Simulation summary

tetragonal HfZrN2 (P4/mmm); DFT-LDA; D(E) averaged from about 0.2 eV below to about 0.2 eV above EF: 0.311 states/eV per atom
tetragonal SrCaTi2O6 (I-42m), under +4.5% shear between [100] and [001]; DFT (PBEsol) (remark: without LO-TO splitting); top zone-centre optical mode: 816 1/cm